Calculated properties

Compound, Case, Functional, Remark, Result
Sc(OH)Cl2···H2O precursor complex on the gas-phase protolysis pathway to Sc(OH)2Cl + HCl, spin singlet, PBE0-D3(BJ)//ωB97X-D3(BJ), not checked against measurements, "H(298 K) − ΣH(free reactants, 298 K) -108.4 kJ mol⁻¹"
reaction of F⁻(aq) with the low-k SiOCH model cluster Si(OH)3-CH3 that breaks the Si–C bond, "explicit solvation by 4 further H2O, 1 mol dm⁻³ etchant, by an associative mechanism", r2SCAN-D4/SMD//B3LYP-D4, this method missed its lab check, maximum Gibbs energy rise from the reactants or any minimum to a later transition state at 25 °C 144.1 kJ mol⁻¹; base-10 logarithm of the per-bond Eyring rate in s⁻¹ at 25 °C and an etchant concentration of 1 mol L⁻¹ -12.5